crystal	symmetry	case	method	remark	maximum local spin moment [μB]
Li3Mn4CoO8	#12	-	PBE+U	-	4.410
BiMn2AsO6	#146	-	DFT (PBE)	-	3.706
Li2CaCoF7	#46	-	r2SCAN meta-GGA	-	3.240
BaCrSi3O9	#188	-	PBE+U	-	2.070
Ba2FeI6	#225	-	DFT-LDA	doubtful	3.070
TiYLu2O6	R32	-	DFT-LDA	-	0.684
FeCl3	-	sheet	DFT (PBE)	not the ground state	3.863
LiFePb4	I4/mcm	-	DFT (PBE)	-	2.460